Simulation summary

When Ag3Bi (Pmmn) (on the lattice of Ag3Sb) is calculated with HSE06 (remark: without LO-TO splitting), the highest phonon wavenumber at q = 0 (without LO–TO splitting) is 140 1/cm.
We ran r²SCAN on AgZnBi (C2/m) (remark: without LO-TO splitting) and found that its highest phonon wavenumber at q = 0 (without LO–TO splitting) is 161 1/cm.